Computed values

Co2OF3 (C2/m)
functional: r²SCAN+U
effective density of valence states at 300 K: 4.6e+20 per cm³
distance to the next valence band of its spin: 0.06 eV
distance to the valence top of the other spin: 0.28 eV

orthorhombic RuK2ONBr5 (Pnma)
functional: r²SCAN+rVV10
shear modulus: 7.7 GPa
Young's modulus: 20.1 GPa
Poisson ratio: 0.31
density: 3.82 g/cm³
hydrostatic bulk modulus: 17.6 GPa
universal anisotropy index: 0.21

tetragonal AuRuBaP (P4/nmm)
functional: HSE06
calculated band gap with spin-orbit coupling: 0.00 eV

monoclinic NaSO2 (P2/c)
functional: r²SCAN shifted to the HSE06 gap
refractive index at long wavelengths: 1.83
electronic permittivity: 3.35
refractive index at 589 nm: 1.93
birefringence at long wavelengths: 0.462
birefringence at 589 nm: 0.655
onset of direct absorption at 1 per μm: 3.47 eV